Formula & Symmetry & Case & Theory & Remark & Substitution energy [eV] \\
\hline
orthorhombic TiMoSiGe & No. 25 & point defect Bi$_{Ge}$, 1 in 8 & r2SCAN & - & 1.62 \\
monoclinic nickel monoboride (NiB) & No. 15 & point defect Cl$_{B}$, 1 in 16 & HSE06 & - & 4.70 \\
hexagonal zirconium ruthenium antimonide Zr$_5$RuSb$_3$ & No. 193 & point defect Si$_{Sb}$, 1 in 12 & PET-MAD-S 1.6 (machine-learned potential) & - & 0.12 \\
monoclinic TiNbCN & No. 12 & point defect W$_{Ti}$ (next to 5 C and 1 N), 1 in 12 & HSE06 & doubtful: it includes the strain energy of another functional's geometry & 2.76 \\
FePd3 & I4/mmm & Ni substituting for Fe, 1 in 8 & r2SCAN & - & 0.66 \\
GeBiTe3 & P-1 & As substituting for Ge, 1 in 6 & GAM & doubtful: it includes the strain energy of another functional's geometry & -0.18 \\
cubic lithium copper manganese selenide LiCu$_3$MnSe$_4$ & No. 215 & point defect Bi$_{Mn}$, 1 in 4 & MACE-MPA-0 (machine-learned potential) & - & 2.57 \\
rhombohedral Ga$_3$AlP$_2$Sb$_2$ & No. 160 & point defect Ge$_{Ga}$ (site 1 of 3), 1 in 12 & PET-OMAD-S (machine-learned potential) & - & 0.97 \\